| compound | symmetry | system | method | remark | result |
|---|---|---|---|---|---|
| Bi2O3(010) [P21/c] grown on BaZnO2(10-10) [P3121] | - | - | r²SCAN+rVV10 | - | work of separation 0.939 J/m²; shortest distance across 1.98 Å; interface dipole -0.128 eV |
| LuMg(100) [Pm-3m] grown on Cu(111) [Fm-3m], fit 4 | - | - | r²SCAN+rVV10 | - | work of separation 3.07 J/m²; shortest distance across 2.54 Å; contact potential -1.67 eV |
| SrAg5(11-21) [P6/mmm] grown on BiVO4(010) [Pbcn] | - | - | r²SCAN+rVV10 | - | shortest distance across 2.41 Å; interface dipole -1.30 eV |
| Mo(100) [Im-3m]/Sr4As2O(001) [I4/mmm] | - | - | r²SCAN+rVV10 with HSE06 band edges | this method failed a lab check: a barrier's change between two metals on one substrate | electron barrier 0.0734 eV; hole barrier 1.67 eV |
| Ga0.3125Al0.6875P/Ga0.625Al0.375P heterojunction, (001) orientation, at the in-plane lattice constant of GaP | - | - | HSE06 + SOC | - | electron barrier from the first layer into the second 0.194 eV; hole barrier from the first layer into the second -0.182 eV; theoretical first layer's gap 2.20 eV; theoretical second layer's gap 2.21 eV |
| orthorhombic Li2SiS3 | Cmc21 | - | r2SCAN | - | bulk modulus 39 GPa |
| PtSeTe/InSe vdW heterojunction | - | - | r²SCAN+rVV10 | - | binding energy 12.9 meV/Å²; spacing 3.65 Å; interface dipole -0.0656 eV |
| tetragonal TlLaF4 | P4/mmm | (001) surface plane | r2SCAN | - | ionization energy 6.41 eV |
| ScAlN2(110) [Pmc21] [wurtzite (10-10)] covered by Xe(110) [Fm-3m] | - | - | r²SCAN+rVV10 with HSE06 band edges | - | valence offset (film less substrate) -3.17 eV; conduction offset (film less substrate) -0.408 eV |
| LiTa3O8(110) [C2/c] grown on Ca2Si(011) [Pnma], fit 2 | - | - | r²SCAN+rVV10 | - | work of separation 1.18 J/m²; shortest distance across 2.18 Å; interface dipole 2.76 eV |
| La2O3(01-11) [P-3m1] grown on CaIn2P2(0001) [P63/mmc], fit 2 | - | - | r²SCAN+rVV10 | - | work of separation 1.33 J/m²; shortest distance across 2.10 Å; interface dipole -1.82 eV |
| Cs2Se3(010) [Cmc21] grown on Si(100) [Fd-3m] | - | - | r²SCAN+rVV10 | - | shortest distance across 2.25 Å; interface dipole -2.73 eV |
| Be on top of Ge(110) | - | - | r²SCAN with HSE06 band edges | - | electron barrier 0.336 eV; hole barrier 0.317 eV |
| NbSe2(0001) [P63/mmc]/LiRhO2(0001) [R-3m] | - | - | r²SCAN+rVV10 with HSE06 band edges | this method failed a lab check: a barrier's change between two metals on one substrate | electron barrier 2.25 eV; hole barrier 1.14 eV |
| TiAl(101) [P4/mmm]/SrCaSn(001) [Pnma] | - | - | r²SCAN+rVV10 with HSE06 band edges | this method failed a lab check: a barrier's change between two metals on one substrate | electron barrier 0.439 eV; hole barrier 0.181 eV |
| LuMg(110) [Pm-3m] grown on La4Ti3O12(10-14) [R-3] | - | - | r²SCAN+rVV10 | - | shortest distance across 2.06 Å; interface dipole 1.91 eV |
| rhombohedral Sc3AlO6 | R-3 | - | r2SCAN | - | formation energy -3.72 eV/atom |
| PtTe2/BiI3 vdW heterojunction | - | - | r²SCAN+rVV10 with HSE06 band edges | unreliable, as it has next to no gap; this method failed a lab check: barrier for holes | hole barrier from the lower sheet into the upper -2.24 eV |
| La2ZrO5 | Pnma | - | PBEsol | - | net magnetic moment 0.00 μB/atom |
| Ge0.875Si0.125/ZnSe heterojunction, (110) orientation, at the in-plane lattice constant of Ge | - | - | HSE06 + SOC | - | hole barrier from the first layer into the second 1.49 eV; theoretical first layer's gap 0.767 eV; theoretical second layer's gap 2.32 eV |
| Sc3Bi/amorphous Al2O3 stack | - | - | r2SCAN | a learned potential made the glass | work function of the parted electrode 3.04 eV; unrelaxed work of separation 2.67 J/m² |
| Bi(0001) [R-3m] grown on GeSe(100) [Pnma] | - | - | r²SCAN+rVV10 | - | shortest distance across 3.26 Å; interface dipole -0.265 eV |
| Ge/Mg0.375Cd0.625S heterojunction, (110) orientation, at the in-plane lattice constant of ZnSe0.75Te0.25 | - | - | HSE06 + SOC | - | hole barrier from the first layer into the second 2.40 eV; theoretical first layer's gap 0.352 eV; theoretical second layer's gap 2.85 eV |
| Ti3AlN(100) [Pm-3m]/MgO(100) [Fm-3m] | - | - | r²SCAN+rVV10 with HSE06 band edges | this method failed a lab check: a barrier's change between two metals on one substrate | electron barrier 2.19 eV; hole barrier 4.50 eV |